LAK gives hexagonal Ni₂SbTe₂ in P6₃/mmc (cell and coordinates from the r²SCAN meta-GGA) (remark: without dispersion, so weakly bound layers or chains may lie too far apart) an average Fermi velocity of 5.40 ×10⁵ m/s. DFT (PBEsol) predicts that Lu5Ir2 in C2/c (r2SCAN structure, axes b < c < a) has an average Fermi velocity of 2.17 ×10⁵ m/s. r2SCAN meta-GGA predicts that 6R-CaSi₂ in R3̄m (cell and coordinates from the r²SCAN meta-GGA) has an average Fermi velocity of 6.50 ×10⁵ m/s. LAK gives hexagonal intermetallic LuPtSn in P6̄2m (cell and coordinates from the r²SCAN meta-GGA) an average Fermi velocity of 6.07 ×10⁵ m/s. DFT (PBEsol) predicts that RbIn4 in I4/mmm (r2SCAN structure) has an average Fermi velocity of 8.82 ×10⁵ m/s. HSE06 hybrid DFT gives hexagonal intermetallic BaCu in P6₃/mmc (cell and coordinates from the r²SCAN meta-GGA) (remark: without dispersion, so weakly bound layers or chains may lie too far apart) an average Fermi velocity of 5.84 ×10⁵ m/s. DFT (PBEsol) gives C15 CaPd₂ in Fd3̄m (cell and coordinates from the r²SCAN meta-GGA) an average Fermi velocity of 4.43 ×10⁵ m/s. HSE06 hybrid DFT gives rock-salt YP in Fm3̄m (cell and coordinates from the r²SCAN meta-GGA) (remark: its Fermi surface is small, so slight doping could change this greatly) an average Fermi velocity of 5.66 ×10⁵ m/s. r2SCAN meta-GGA gives Au (cell and coordinates from the r²SCAN meta-GGA) an average Fermi velocity of 14.5 ×10⁵ m/s. LAK predicts that Ti2Ni2In in P42/mnm (r2SCAN structure) has an average Fermi velocity of 3.15 ×10⁵ m/s. r2SCAN meta-GGA predicts that Laves phase CsBi₂ in Fd3̄m (cell and coordinates from the r²SCAN meta-GGA) (remark: without dispersion, so weakly bound layers or chains may lie too far apart) has an average Fermi velocity of 11.1 ×10⁵ m/s. LAK gives orthorhombic molybdenum osmium boride (Mo₂OsB₂) in Pnnm (r2SCAN-optimized geometry with lattice parameters c < a < b) an average Fermi velocity of 3.74 ×10⁵ m/s. r2SCAN meta-GGA gives B2 LuRh (cell and coordinates from the r²SCAN meta-GGA) an average Fermi velocity of 7.55 ×10⁵ m/s. r2SCAN meta-GGA gives B19 MoRh in Pmma (geometry optimized at the r²SCAN level, axis convention b < a < c) (remark: the lattice has imaginary phonons at 295 K in one or more functionals) an average Fermi velocity of 6.36 ×10⁵ m/s. r2SCAN meta-GGA gives tetragonal intermetallic NbGa₃ in I4/mmm (cell and coordinates from the r²SCAN meta-GGA) an average Fermi velocity of 4.97 ×10⁵ m/s. HSE06 hybrid DFT predicts that K2Ni12As7 in P-6 (r2SCAN structure) has an average Fermi velocity of 3.85 ×10⁵ m/s. LAK predicts that hexagonal barium nickel silicide (Ba₂NiSi₃) in P6̄2m (cell and coordinates from the r²SCAN meta-GGA) has an average Fermi velocity of 4.46 ×10⁵ m/s. LAK predicts that cubic intermetallic Au₃Cd in Pm3̄m (cell and coordinates from the r²SCAN meta-GGA) has an average Fermi velocity of 14.4 ×10⁵ m/s. HSE06 hybrid DFT gives tetragonal yttrium copper silicide (YCu₂Si₂) in I4/mmm (cell and coordinates from the r²SCAN meta-GGA) an average Fermi velocity of 9.51 ×10⁵ m/s. r2SCAN meta-GGA gives NbCoSi in Pnma (r2SCAN structure, axes b < a < c) an average Fermi velocity of 2.43 ×10⁵ m/s. r2SCAN meta-GGA gives BaMg2Ge2 in I4/mmm (r2SCAN structure) an average Fermi velocity of 4.89 ×10⁵ m/s. HSE06 hybrid DFT gives tetragonal niobium silicide (Nb₃Si) in I4̄ (cell and coordinates from the r²SCAN meta-GGA) an average Fermi velocity of 2.09 ×10⁵ m/s. r2SCAN meta-GGA gives body-centered cubic Na (cell and coordinates from the r²SCAN meta-GGA) an average Fermi velocity of 10.9 ×10⁵ m/s. r2SCAN with spin–orbit coupling predicts that Sc3TlB in Pm-3m (r2SCAN structure) has an average Fermi velocity of 2.88 ×10⁵ m/s. r2SCAN meta-GGA predicts that TaIrSi in Pnma (r2SCAN structure, axes b < a < c) has an average Fermi velocity of 3.65 ×10⁵ m/s. r2SCAN with spin–orbit coupling gives Zr2Cu in I4/mmm (r2SCAN structure) (remark: the lattice has imaginary phonons at 295 K in one or more functionals) an average Fermi velocity of 4.84 ×10⁵ m/s. DFT (PBEsol) gives monoclinic barium rhodium silicide (BaRh₂Si₂) in P2₁/c (crystal structure from r²SCAN, cell edges b, c, a in order of increasing length) an average Fermi velocity of 3.54 ×10⁵ m/s. DFT (PBEsol) predicts that monoclinic intermetallic Zr₂Ni₇ in C2/m (r2SCAN-optimized geometry with lattice parameters a < c < b) has an average Fermi velocity of 2.70 ×10⁵ m/s. DFT (PBEsol) predicts that Li2AgSn in F-43m (r2SCAN structure) has an average Fermi velocity of 10.4 ×10⁵ m/s. HSE06 hybrid DFT gives delta′-NbN in P6₃/mmc (cell and coordinates from the r²SCAN meta-GGA) an average Fermi velocity of 5.34 ×10⁵ m/s. HSE06 hybrid DFT predicts that ε-TiH2 in I4/mmm (r2SCAN structure) has an average Fermi velocity of 4.68 ×10⁵ m/s. DFT (PBEsol) gives tetragonal hafnium germanide (Hf₃Ge₂) in P4/mbm (cell and coordinates from the r²SCAN meta-GGA) an average Fermi velocity of 3.54 ×10⁵ m/s.